Computed values

pristine Co(0001), surface Co atom (bonded to 9 Co, and to 2 C and Co of the adsorbate; 0.3 Å above the adsorbate-free surface's top heavy atom) beside the adsorbed product of the step CCTBA → CO* + C11H10Co2O5* (CCTBA dissociates at its Co-C bond), coverage 1.19 per nm² by r2SCAN ΔSCF on r2SCAN+rVV10 geometries (remark: its lab check passed, but had no case like this; its calibration, in a metal, may not carry over; the product may have lower forms; about the mean of a spin-split line) => BE(Co 2p3/2) relative to the Fermi edge with single-line experimental calibration 778.09 eV
Cl_O-substituted α-Ga2O3 (R-3c) at an Cl fraction of 1.04% on the O site, 6.5×10²⁰ cm⁻³, periodic array of neutral dopants, at the undoped r2SCAN lattice, no spin-orbit coupling by LAK on r2SCAN geometries (remark: not checked against measurements) => Fermi energy EF above the conduction-band minimum (CBM) 0.860 eV
hydrogenated amorphous silicon-carbon alloy (a-SiC:H) with 42 at.% H (model composition Si40C44H60), reaction Si-C + CH3OH → Si-OCH3 + H-C of one molecule with one Si-C bond, at one 1.89 Å bond picked for a low product, with the attacked Si bonded to 4 C, and the leaving C to 1 H and 3 Si at angles of 84°, 113° and 116° to the bond by r2SCAN+rVV10 (remark: barely checked against measurements; the glass is a bond-switching model; probably about 0.2 eV too low, to judge by coupled cluster on molecules) => E(TS) − E(free molecule) − E(empty glass) 1.69 eV, barrier to reaction from the molecule's energetically most favourable state beside the bond 1.71 eV
o-HfO2 (space group Pca2_1, orthorhombic), (La(Hf)–Ta(Hf)) defect complex, in its lowest form at each charge by HSE (remark: not checked against measurements) => relaxation volume ΔV_rel of the 0 charge state 10.9 Å^3, dE_f/dε for biaxial strain in the (001) plane, tension positive, q = 0 -209 meV/%, formation energy change per unit tensile strain under [100] uniaxial stress, defect charge 0 -68 meV/%